Calculated properties

DFT (r2SCAN) run on WC-type NbN (P-6m2), dilute Te solute (remark: it replaces Nb) finished: solution energy referenced to the solute chemical potential at saturation = 5.31 eV, ΔV on adding the solute = 6.1 Å³ per solute atom